When dimethylbis(methylcyclopentadienyl)hafnium adsorbed on a full inhibitor layer of butanethiol (bound by BuSH + OH* → C4H9S* + H2O; 3.3 per nm²), less one molecule per cell, on OH-terminated amorphous HfO2 (6.7 OH nm⁻²) (1.19 nm² cell) is calculated with HSE06-D3(BJ)//r2SCAN+rVV10 (remark: not checked against measurements; one patch of a glass that a learned potential made), the molecular adsorption energy (negative if bound) is -0.99 eV.

We ran optB88-vdW//r2SCAN+rVV10 on MoO2Cl2 adsorbed on a full inhibitor layer of (dimethylamino)trimethylsilane (bound by SiMe3(NMe2) → SiC5H14N* + ½ H2; 1.9 per nm²), less one molecule per cell, on bare Ru(0001) (1.57 nm² cell) (remark: not checked against measurements) and found that its molecular adsorption energy (negative if bound) is -3.13 eV.

When HfI4 adsorbed on AlN(0001) with 75% of the surface Al atoms bearing NH2 and 25% bearing NH3 (1.00 nm² cell) is calculated with HSE06-D3(BJ)//r2SCAN+rVV10 (remark: not checked against measurements; the polar slab has an unscreened field), the molecular adsorption energy (negative if bound) is -2.36 eV.

When trimethylaluminium adsorbed on a full inhibitor layer of bis(dimethylamino)dimethylsilane (bound by SiMe2(NMe2)2 → SiC4H12N* + C2H6N*; 1.3 per nm²), less one molecule per cell, on clean W(110) surface (1.48 nm² cell) is calculated with r2SCAN+rVV10 (remark: not checked against measurements), the molecular adsorption energy (negative if bound) is -2.19 eV.

When MoO2Cl2 adsorbed on a full inhibitor layer of acetic acid (bound by AcOH + OH* → C2H3O2* + H2O; 3.4 per nm²) on OH-terminated amorphous SiO2 (4.1 OH nm⁻²) (1.45 nm² cell) is calculated with optB88-vdW//r2SCAN+rVV10 (remark: not checked against measurements; one patch of a glass that a learned potential made; the slab has a lower form), the molecular adsorption energy (negative if bound) is -0.81 eV.

When trimethylaluminium adsorbed on amorphous Si3N4 with 4.3 NH2 and 4.3 NH per nm² (1.16 nm² cell) is calculated with r2SCAN+rVV10 (remark: not checked against measurements; one patch of a glass that a learned potential made; the slab has a lower form), the molecular adsorption energy (negative if bound) is -1.66 eV.

We ran rev-vdW-DF2//r2SCAN+rVV10 on bis(ethylcyclopentadienyl)ruthenium adsorbed on a full inhibitor layer of 1-hexyne (bound by BuCCH → C6H9* + ½ H2; 6.1 per nm²), less one molecule per cell, on clean Cu(111) surface (1.48 nm² cell) (remark: not checked against measurements) and found that its molecular adsorption energy (negative if bound) is -0.63 eV.

When MoOCl4 adsorbed on a full inhibitor layer of (dimethylamino)trimethylsilane (bound by SiMe3(NMe2) + H* → SiC3H9* + C2H7N; 2.7 per nm²), less one molecule per cell, on amorphous Al2O3 with 7.2 OH per nm² (1.11 nm² cell) is calculated with rev-vdW-DF2//r2SCAN+rVV10 (remark: not checked against measurements; one patch of a glass that a learned potential made; the slab has a lower form), the molecular adsorption energy (negative if bound) is -0.74 eV.

We ran r2SCAN+rVV10 on tetrakis(dimethylamido)molybdenum adsorbed on a full inhibitor layer of acetic acid (bound by AcOH → C2H3O2* + ½ H2; 5.6 per nm²) on bare TiN(100) surface (1.78 nm² cell) (remark: not checked against measurements; its electronic state is in doubt) and found that its molecular adsorption energy (negative if bound) is -0.53 eV.

We ran optB88-vdW//r2SCAN+rVV10 on methylsilane adsorbed on bare Si(100), with buckled dimers (p(2×2)) (1.18 nm² cell) (remark: not checked against measurements) and found that its molecular adsorption energy (negative if bound) is -0.61 eV.

We ran optB88-vdW//r2SCAN+rVV10 on H2 adsorbed on a full inhibitor layer of butylphosphonic acid (bound by BuPO3H2 + OH* → PC4H10O3* + H2O; 4.5 per nm²) on hydroxylated monoclinic ZrO2(-111) with 4.5 bridging OH nm⁻² (1.33 nm² cell) (remark: r2SCAN+rVV10 missed its lab check on layers' densities and losses; the reference surface relaxed to a lower form) and found that its molecular adsorption energy (negative if bound) is -0.10 eV.

We ran optB88-vdW//r2SCAN+rVV10 on MoCl5 adsorbed on a full inhibitor layer of butanethiol (bound by BuSH + OH* → C4H9S* + H2O; 3.1 per nm²) on OH-terminated amorphous Ta2O5 (4.7 OH nm⁻²) (1.27 nm² cell) (remark: not checked against measurements; one patch of a glass that a learned potential made; other bonds change too; the slab has a lower form) and found that its molecular adsorption energy (negative if bound) is -1.50 eV.

We ran rev-vdW-DF2//r2SCAN+rVV10 on HfCl4 adsorbed on a full inhibitor layer of butanal (bound by butanal → C4H7O* + H*; 3.8 per nm²) on clean C54-TiSi2(001) (1.57 nm² cell) (remark: not checked against measurements; the inhibitors move aside, over an unknown barrier; the slab has a lower form) and found that its molecular adsorption energy (negative if bound) is -1.44 eV.

When bis(cyclopentadienyl)dihydridomolybdenum adsorbed on a full inhibitor layer of bis(dimethylamino)dimethylsilane (bound by SiMe2(NMe2)2 → SiC6H17N2* + ½ H2; 2.0 per nm²), less one molecule per cell, on clean Mo(110) surface (1.54 nm² cell) is calculated with optB88-vdW//r2SCAN+rVV10 (remark: not checked against measurements), the molecular adsorption energy (negative if bound) is -2.04 eV.

When H2O adsorbed on a full inhibitor layer of (dimethylamino)trimethylsilane (bound by SiMe3(NMe2) + H* → SiC3H9* + C2H7N; 2.7 per nm²) on amorphous WO3 with 4.1 OH per nm² (a model of tungsten's native oxide) (1.46 nm² cell) is calculated with r2SCAN+rVV10 (remark: this method missed its lab check on layers' densities and losses; one patch of a glass that a learned potential made), the molecular adsorption energy (negative if bound) is -0.45 eV.

When MoCl5 adsorbed on a full inhibitor layer of (dimethylamino)trimethylsilane (bound by SiMe3(NMe2) + H* → SiC3H9* + C2H7N; 2.5 per nm²), less one molecule per cell, on a-Si2N2O with NH2, OH and NH surface densities of 1.7, 3.4 and 3.4 nm⁻² (1.18 nm² cell) is calculated with rev-vdW-DF2//r2SCAN+rVV10 (remark: not checked against measurements; one patch of a glass that a learned potential made; the slab has a lower form), the molecular adsorption energy (negative if bound) is -0.61 eV.